PBEsol run on Hf2TiVO8 in Cm, No. 8, +2.4% equibiaxial strain in (001) finished: magnetization M = 0.08 μB/atom
GW (G0W0@PBE) run on TaNbO5 in Pm, +3% biaxial strain in the (001) plane finished: calculated energy band gap = 2.47 eV
r²SCAN+rVV10 run on NaTlO2 in R-3m, No. 166 finished: atomic volume = 13.2 Å³ per atom
PBE run on Ge2SSe3, 2D form finished: formation energy = -0.14 eV per atom
SevenNet-l3i5 (machine-learned potential) run on Ti2Ga2SnGe in P4mm, No. 99, uniaxial [110] strain of -1% finished: atomic volume = 17.9 Å³ per atom
r2SCAN run on tungsten diselenide, 2D form finished: ionization potential (IP) = 5.34 eV
LDA run on ScBi2FeO6 in R3, No. 146, +2% equibiaxial strain in (0001) (remark: not the ground state) finished: maximum local spin moment = 4.079 μ_B
PBE+D3(BJ) run on CdHgBr4 in P-4m2, No. 115, -0.75% equibiaxial strain in (001) finished: a = 4.143 angstrom, unit-cell edge length c = 11.54 angstrom, density ρ = 5.305 g cm⁻³, average nearest-neighbor distance = 2.647 angstrom, distance from cadmium to the closest atom in its first coordination shell = 2.630 angstrom, longest center-to-vertex distance in the Cd coordination polyhedron = 2.630 angstrom
r2SCAN run on MgZnO2 in P3m1, No. 156, 4 GPa finished: atomic volume = 11.5 Å³ per atom
PBEsol run on fluorite-type Al2Cu finished: lowest q = 0 optical phonon frequency ν_opt (minus sign if imaginary) = 264.9 cm^-1
GFN1-xTB (tight binding) run on w-boron nitride in P63mc, No. 186 finished: elastic tensor component C33 = 1041 GPa, elastic tensor component C44 = 308.7 GPa
LDA run on TaSnSe4 in P2/m, No. 10, uniaxial [001] strain of +4.5% finished: calculated energy band gap = 0.00 eV
PBE+D3(BJ) run on Ga3AlN3P in P3m1, +1.5% biaxial strain in the (0001) plane, other dimensions held finished: electronic density of states near the Fermi level (within about 0.2 eV) = 0.061 states/eV per atom
PBE run on Sc3In2N5 in I4/mmm, No. 139 finished: Debye temperature derived from elastic moduli = 641.2 K
PET-OMat-S (machine-learned potential) run on NbZr2CN2 in Immm, No. 71 finished: bulk modulus K = 249 GPa
LDA run on MgNiCr4O8 in F-43m, No. 216, +2.4% equibiaxial strain in (111) finished: magnetization M = 0.90 μB/atom
LDA run on ReMn2Si in Fm-3m, No. 225 (remark: doubtful) finished: electronic density of states near the Fermi level (within about 0.2 eV) = 0.675 states/eV per atom
PET-MAD-S 1.6+D3(BJ) (machine-learned potential) run on TaNb3Bi4 in Pmm2, No. 25, 3 GPa finished: atomic volume = 22.1 Å³ per atom
PBE run on Mg3ZnO4 in C2/m, No. 12, +0.5% equibiaxial strain in (001) finished: a = 10.06 angstrom, lattice parameter b = 3.037 angstrom, unit-cell edge length c = 5.214 angstrom, density ρ = 4.286 g cm⁻³, average nearest-neighbor distance = 2.121 angstrom, distance from magnesium to the closest atom in its first coordination shell = 2.111 angstrom
PBE run on Sn2CGe in R3m, No. 160 finished: atomic volume = 22.7 Å³ per atom
PBE run on B2AsSb in R3m, No. 160, uniaxial [0001] strain of -1% finished: calculated minimum direct band gap = 1.244 eV
PBE+U run on Eu2SrWO6 in I4/m, No. 87 finished: magnetization M = 1.40 μB/atom
PBE+U run on Cs4Fe3HgF12 in R-3m, No. 166 finished: atomic volume = 20.2 Å³ per atom
PBE+D3(BJ) run on TaWMo2S8 in Pmm2, No. 25, uniaxial [001] strain of -1.6% finished: calculated energy band gap = 0.00 eV